DFT results

| formula | symmetry | method | interband ε2 (3 eV) | interband ε2 (5 eV) |
|---|---|---|---|---|
| Mg8RuIn2 | Immm | r²SCAN | 14 | 2.7 |